Simulation summary

DFT (PBE) predicts that tetragonal Cl1 Mg1 P1 V1 [P4/mmm, tetragonal] has a highest spin magnetic moment among all atomic sites of 2.389 μB.